Computed values

We ran DFT (r2SCAN) on a substitutionally disordered alloy of P0.067Ga0.933N in P63mc, No. 186 (remark: The cell didn't keep the structure that is given, since its atoms moved up to 0.9 Å from their sites, so its values are those of a distorted form; The semilocal gap was 1.04 eV narrower at other k-points than at the end members' valleys, so the gap is too wide by about that) and found that its avg. interatomic distance for bonded Ga–N pairs is 1.96 Å and its avg. interatomic distance for bonded P–N pairs is 1.90 Å.